Computed values

HSE06 predicts that the (11-20) surface of InAl4N2P3 (R3m) (7.3 Å film) has a calculated band gap Eg of 1.93 eV. PBEsol predicts that Mg₂RuH₆ (111) (Fm-3m) (slab thickness = 3.8 Å) has a calculated band gap Eg of 3.39 eV.